PBEsol + Kubo-Greenwood run on amorphous Ti60W15N25, melt-quenched, atoms at rest (remark: the same calculation in r2SCAN missed its lab check on glasses; a learned potential made the glass) finished: residual electrical resistivity ρ_res = 184 μΩ·cm
LDA + Kubo-Greenwood on PBEsol geometries run on NiSi (Pnma), randomly placed Rh atoms on Ni sites, 12.0 per 100 lattice sites, or 24% of the Ni sites, atoms at rest, averaged over directions (remark: a cell changed shape, which a film might not allow) finished: residual (zero-temperature) resistivity = 43.3 μΩ·cm, ρ_res/c (c = defect concentration) = 3.6 μΩ cm per % of sites
PBEsol + Kubo-Greenwood run on non-crystalline Ru72Ta18N10, liquid-quenched, without atomic vibrations (remark: the same calculation in r2SCAN missed its lab check on glasses; a learned potential made the glass) finished: residual electrical resistivity ρ_res = 121 μΩ·cm
PBEsol + Kubo-Greenwood run on non-crystalline Mo72Si18N10, liquid-quenched, without atomic vibrations (remark: the same calculation in r2SCAN missed its lab check on glasses; quenched so fast that a real film may be bonded otherwise; a learned potential made the glass) finished: residual electrical resistivity ρ_res = 137 μΩ·cm
r2SCAN + Kubo-Greenwood on PBEsol geometries run on rhodium (Fm-3m, #225), random distribution of Ag on the Rh sublattice, concentration of 5.8 per 100 host sites, no thermal vibrations, isotropic average finished: residual (zero-temperature) resistivity = 13.3 μΩ·cm, ρ_res/c (c = defect concentration) = 2.3 μΩ cm per % of sites
LDA + Kubo-Greenwood on PBEsol geometries run on scandium trialuminide (Pm-3m, #221), random distribution of Ta on the Sc sublattice, Sc-site fraction 48%, overall site fraction 12.0/100, no phonons, direction-averaged finished: residual (zero-temperature) resistivity = 32.1 μΩ·cm, ρ_res/c (c = defect concentration) = 2.7 μΩ cm per % of sites
PBEsol + Kubo-Greenwood run on Cu (Fm-3m), randomly placed Mo atoms on Cu sites, 5.8 per 100 lattice sites, begun with parallel moments, atoms at rest, averaged over directions, two spin channels in parallel (remark: spin mixing could raise it; relaxed without spin) finished: residual (zero-temperature) resistivity = 89.6 μΩ·cm, ρ_res/c (c = defect concentration) = 16 μΩ cm per % of sites
PBEsol + Kubo-Greenwood run on cobalt disilicide (Fm-3m, #225), randomly distributed C interstitials, c = 2.9/100 per lattice site, initialized at the position found in a DFT site search, static ions, averaged over current directions (remark: not checked against measurements; the interstitials may not be on their most stable site; another site could change it twofold or more) finished: residual (zero-temperature) resistivity = 28.1 μΩ·cm, ρ_res/c (c = defect concentration) = 9.7 μΩ cm per % of sites
LDA + Kubo-Greenwood on PBEsol geometries run on aluminum (Fm-3m, #225), random distribution of Rh on the Al sublattice, concentration of 2.9 per 100 host sites, no thermal vibrations, isotropic average finished: residual (zero-temperature) resistivity = 9.4 μΩ·cm, ρ_res/c (c = defect concentration) = 3.3 μΩ cm per % of sites
LDA + Kubo-Greenwood on PBEsol geometries run on TiSi2 (Fddd), randomly placed Pd atoms on Ti sites, 2.9 per 100 lattice sites, or 9% of the Ti sites, atoms at rest, averaged over directions finished: residual (zero-temperature) resistivity = 122 μΩ·cm, ρ_res/c (c = defect concentration) = 43 μΩ cm per % of sites
r2SCAN + Kubo-Greenwood on PBEsol geometries run on zirconium nitride (Fm-3m, #225), random distribution of Ru on the Zr sublattice, Zr-site fraction 24%, overall site fraction 12.0/100, no phonons, direction-averaged (remark: the true value may be far higher, owing to localization) finished: residual (zero-temperature) resistivity = 385 μΩ·cm, ρ_res/c (c = defect concentration) = 32 μΩ cm per % of sites
PBEsol + Kubo-Greenwood run on amorphous Ti45Si30O25, melt-quenched, atoms at rest (remark: the same calculation in r2SCAN missed its lab check on glasses; a learned potential made the glass) finished: residual electrical resistivity ρ_res = 233 μΩ·cm
PBEsol + Kubo-Greenwood run on tungsten (Im-3m, #229), random distribution of F on the W sublattice, concentration of 12.0 per 100 host sites, no thermal vibrations, isotropic average (remark: spin-orbit coupling, which is left out, would probably raise it; the lattice partly rebuilt itself on relaxing) finished: residual (zero-temperature) resistivity = 109 μΩ·cm, ρ_res/c (c = defect concentration) = 9.1 μΩ cm per % of sites
LDA + Kubo-Greenwood on PBEsol geometries run on Ir (Fm-3m), randomly placed In atoms on Ir sites, 2.9 per 100 lattice sites, atoms at rest, averaged over directions finished: residual (zero-temperature) resistivity = 11.9 μΩ·cm, ρ_res/c (c = defect concentration) = 4.1 μΩ cm per % of sites
PBEsol + Kubo-Greenwood run on vanadium disilicide (P6222, #180), random vacancies on the Si sublattice, 3.2 per 100 lattice sites, i.e. 5% of the Si sublattice, ferromagnetic initialization, static lattice, directionally averaged, two-current model (remark: spin mixing could raise it; the host has few or slow carriers, so it may be off severalfold) finished: residual (zero-temperature) resistivity = 126 μΩ·cm, ρ_res/c (c = defect concentration) = 40 μΩ cm per % of sites
LDA + Kubo-Greenwood on PBEsol geometries run on non-crystalline Ni54Al36C10, liquid-quenched, without atomic vibrations (remark: the same calculation in r2SCAN missed its lab check on glasses; some light atoms bonded to each other; not fully relaxed; a learned potential made the glass) finished: residual electrical resistivity ρ_res = 148 μΩ·cm